When B₂NP (P-4m2) (-1.5% (001) biaxial strain, out-of-plane dimension fixed) is calculated with GFN1-xTB (tight binding), the reciprocal of the direction-averaged inverse hole effective mass is 0.434 m₀, the energy difference ΔE with respect to the unstrained lattice is 7.443 meV atom⁻¹ and the mean in-plane stress σ_∥ (positive = tensile) is -9.374 GPa.